{"compound": "Sb₂SeTe₂", "system": "two-dimensional crystal, +0.5% in-plane biaxial strain", "method": "DFT-PBE", "energy relative to the unstrained structure [meV atom⁻¹]": 0.338, "avg. in-plane σ_2D (tension > 0) [N/m]": 0.384}
{"compound": "Ge₄N₄OS", "space_group": "Cm", "system": "under biaxial strain of -2% in the (001) plane", "method": "DFT (LDA)", "energy relative to the unstrained structure [meV atom⁻¹]": 7.597, "average in-plane stress (tensile positive) [GPa]": -4.054}
{"compound": "h-boron nitride", "system": "-3% (0001) biaxial strain, out-of-plane dimension fixed", "method": "DFT (LDA)", "energy relative to the unstrained structure [meV atom⁻¹]": 62.79, "average in-plane stress (tensile positive) [GPa]": -40.44}
{"compound": "Mg₂GeSiN₄", "space_group": "Pc", "system": "+0.8% strain applied along the [100] axis", "method": "PET-MAD-S 1.6+D3(BJ) (machine-learned potential)", "energy relative to the unstrained structure [meV atom⁻¹]": 0.579, "uniaxial normal stress (compression negative) [GPa]": 2.146}
{"compound": "InGaPAs", "space_group": "P4̄m2", "system": "+1.5% (001) biaxial strain, out-of-plane dimension fixed", "method": "DFT (LDA)", "energy relative to the unstrained structure [meV atom⁻¹]": 5.117, "average in-plane stress (tensile positive) [GPa]": 2.250}
{"compound": "Ti4Ta3VC8", "space_group": "C2/m", "system": "+1.2% uniaxial strain along [001]", "method": "DFT-r2SCAN", "energy relative to the unstrained structure [meV atom⁻¹]": 2.259, "uniaxial normal stress (compression negative) [GPa]": 5.887}
{"compound": "Ga₅AlN₆", "space_group": "Cm", "system": "under biaxial strain of +2.4% in the (010) plane", "method": "GFN1-xTB (tight binding)", "energy relative to the unstrained structure [meV atom⁻¹]": 8.779, "average in-plane stress (tensile positive) [GPa]": 4.414}
{"compound": "gallium antimonide-I", "system": "under biaxial strain of +4.5% in the (001) plane", "method": "DFT-r2SCAN", "energy relative to the unstrained structure [meV atom⁻¹]": 29.15, "average in-plane stress (tensile positive) [GPa]": 3.414}
{"compound": "WRuO₄", "space_group": "P4̄2₁m", "system": "under biaxial strain of +2% in the (001) plane", "method": "DFT-PBEsol", "energy relative to the unstrained structure [meV atom⁻¹]": 11.65, "average in-plane stress (tensile positive) [GPa]": 8.686}
{"compound": "Zn₂SnGeO₆", "space_group": "R3", "system": "under biaxial strain of +1.6% in the (0001) plane", "method": "rigid-ion Morse (force field)", "energy relative to the unstrained structure [meV atom⁻¹]": 6.236, "average in-plane stress (tensile positive) [GPa]": 6.002}
{"compound": "ZrTiSi4", "space_group": "Amm2", "system": "+1% biaxial strain in the (001) plane", "method": "PET-MAD-S 1.6 (machine-learned potential)", "energy relative to the unstrained structure [meV atom⁻¹]": 2.812, "average in-plane stress (tensile positive) [GPa]": 2.885}
{"compound": "CsRbSnI₆", "space_group": "F4̄3m", "system": "uniaxial ε_[111] = +2.25%, ε_⊥ = 0", "method": "DFT-PBEsol", "energy relative to the unstrained structure [meV atom⁻¹]": 1.281, "uniaxial normal stress (compression negative) [GPa]": 0.426}
{"compound": "InGaZnO4", "space_group": "R3m", "system": "+2% biaxial strain in the (0001) plane", "method": "DFT-r2SCAN", "energy relative to the unstrained structure [meV atom⁻¹]": 7.811, "average in-plane stress (tensile positive) [GPa]": 5.167}
{"compound": "ordered Ta₀.₅Nb₀.₅N", "space_group": "P6̄", "system": "-2.4% (0001) biaxial strain, out-of-plane dimension fixed", "method": "PET-OMat-S (machine-learned potential)", "energy relative to the unstrained structure [meV atom⁻¹]": 31.52, "average in-plane stress (tensile positive) [GPa]": -19.05}
{"compound": "TiSi₂O₆", "space_group": "C222", "system": "under biaxial strain of -2% in the (001) plane", "method": "PET-OMAD-S (machine-learned potential)", "energy relative to the unstrained structure [meV atom⁻¹]": 3.988, "average in-plane stress (tensile positive) [GPa]": -1.978}
{"compound": "KNbO3", "space_group": "Amm2", "system": "+2% uniaxial strain along [100], other dimensions held", "method": "DFT (LDA)", "energy relative to the unstrained structure [meV atom⁻¹]": 6.411, "uniaxial normal stress (compression negative) [GPa]": 7.932}
{"compound": "monoclinic silver orthovanadate", "system": "under biaxial strain of +3% in the (001) plane", "method": "PET-MAD-S 1.6 (machine-learned potential)", "energy relative to the unstrained structure [meV atom⁻¹]": 4.431, "average in-plane stress (tensile positive) [GPa]": 1.522}
{"compound": "LaYAl2O6", "space_group": "R32", "system": "+2.4% biaxial strain in the (0001) plane, other dimensions held", "method": "MACE-MPA-0 (machine-learned potential)", "energy relative to the unstrained structure [meV atom⁻¹]": 18.12, "average in-plane stress (tensile positive) [GPa]": 10.70}
{"compound": "wurtzite zinc(II) oxide", "space_group": "P6₃mc", "system": "under biaxial strain of -1.5% in the (0001) plane", "method": "WC", "energy relative to the unstrained structure [meV atom⁻¹]": 3.950, "average in-plane stress (tensile positive) [GPa]": -3.225}
{"compound": "ZrSi₂O₆", "space_group": "C222", "system": "under biaxial strain of +4.5% in the (010) plane", "method": "rigid-ion Morse (force field)", "energy relative to the unstrained structure [meV atom⁻¹]": 24.52, "average in-plane stress (tensile positive) [GPa]": 4.951}
{"compound": "Mg₂Hg₃Zn₃S₈", "space_group": "P3m1", "system": "+2% (0001) biaxial strain, out-of-plane dimension fixed", "method": "MACE-MPA-0 (machine-learned potential)", "energy relative to the unstrained structure [meV atom⁻¹]": 7.001, "average in-plane stress (tensile positive) [GPa]": 2.283}
{"compound": "ordered AlAs₀.₅Sb₀.₅", "space_group": "R3m", "system": "under biaxial strain of +1.6% in the (101̄0) plane", "method": "DFT-PBE", "energy relative to the unstrained structure [meV atom⁻¹]": 4.928, "average in-plane stress (tensile positive) [GPa]": 1.812}
{"compound": "ordered W₀.₇₅Mo₀.₂₅O₃", "space_group": "Cm", "system": "+1.2% strain applied along the [100] axis", "method": "DFT-r2SCAN", "energy relative to the unstrained structure [meV atom⁻¹]": 1.008, "uniaxial normal stress (compression negative) [GPa]": 1.831}
{"compound": "PdTa2S4Se2", "system": "sheet, +0.5% biaxial strain in its plane", "method": "PET-OMAD-S (machine-learned potential)", "energy relative to the unstrained structure [meV atom⁻¹]": 0.536, "avg. in-plane σ_2D (tension > 0) [N/m]": 0.511}
{"compound": "Ti₄VCrC₄", "space_group": "C2/m", "system": "under biaxial strain of -3.6% in the (001) plane", "method": "GFN1-xTB (tight binding)", "energy relative to the unstrained structure [meV atom⁻¹]": 29.51, "average in-plane stress (tensile positive) [GPa]": -13.78}
{"compound": "chalcopyrite zinc germanium arsenide", "system": "+1% strain applied along the [001] axis", "method": "DFT-PBE", "energy relative to the unstrained structure [meV atom⁻¹]": 0.463, "uniaxial normal stress (compression negative) [GPa]": 0.647}
{"compound": "YScSi₂O₇", "space_group": "C2", "system": "+1% strain applied along the [100] axis", "method": "PET-MAD-S 1.6 (machine-learned potential)", "energy relative to the unstrained structure [meV atom⁻¹]": 0.883, "uniaxial normal stress (compression negative) [GPa]": 2.332}
{"compound": "Cu₂AlGaO₄", "space_group": "P3̄m1", "system": "under biaxial strain of -1.6% in the (101̄0) plane", "method": "DFT-PBE", "energy relative to the unstrained structure [meV atom⁻¹]": 7.615, "average in-plane stress (tensile positive) [GPa]": -6.859}
{"compound": "Ta", "space_group": "Im-3m", "system": "+2.4% uniaxial strain along [110]", "method": "EAM (force field)", "energy relative to the unstrained structure [meV atom⁻¹]": 6.563, "uniaxial normal stress (compression negative) [GPa]": 5.038}
{"compound": "HfZr3O8", "space_group": "Amm2", "system": "+5.4% shear strain between [001] and [010]", "method": "PET-OMat-S (machine-learned potential)", "energy relative to the unstrained structure [meV atom⁻¹]": 1.538, "shear stress [GPa]": 0.705}
{"compound": "MoWO6", "space_group": "P4mm", "system": "-2.4% uniaxial strain along [110]", "method": "PET-OMat-S (machine-learned potential)", "energy relative to the unstrained structure [meV atom⁻¹]": 12.22, "uniaxial normal stress (compression negative) [GPa]": -11.30}
{"compound": "TaNbO₅", "space_group": "Pmm2", "system": "[100]–[010] shear strain: +1.2%", "method": "DFT (LDA)", "energy relative to the unstrained structure [meV atom⁻¹]": 0.090, "shear stress [GPa]": 0.178}